First-principles data

## Si3NbSe8 in Pm-3m, at 4.5 GPa
RPBE results
calculated band gap: 0.00 eV

## ordered InTe0.25Se0.25S0.5 in R3m
PBE+D3(BJ) results
calculated band gap: 0.23 eV

## NaLiTa2O6 in R3
HSE06@PBE results
calculated band gap: 5.17 eV

## Mg3ZnO4 in P4/mmm, at 10 GPa
PBE0+D3(BJ)-ATM results
calculated band gap: 5.61 eV